Simulation summary

| crystal | symmetry | functional | remark | energy of mixing from AgIrTe2 and AgCoTe2 in the R-3m structure [meV/atom] |
|---|---|---|---|---|
| Ag₄Co₃IrTe₈ | R3̄m, no. 166 | HSE06 hybrid DFT | doubtful: it includes the strain energy of another functional's geometry | 5.283 |
| Ag₄CoIr₃Te₈ | R3̄m, no. 166 | DFT (PBEsol) | doubtful: the cell and its end members may not have kept one structure | 11.60 |